isolated slab with 6 metal-atom layers built from bulk ferroelectric Pca21 Hf₀.₅Zr₀.₅O₂ in the (010) orientation, polarization along c, alternating Hf/Zr cation planes, biaxially strained by -1.5%, bare surfaces
functional: r2SCAN on r2SCAN+rVV10 geometries
remark: not checked against measurements; it may have no barrier to the lower form; only metastable
surface energy (mean of both faces, relative to the equally strained crystal): 2.03 J/m^2
E_rel (ref. bulk m-phase, P21/c, at zero strain): 625.4 meV per cation
absolute value of the vacuum-level discontinuity across the film: 0.00 eV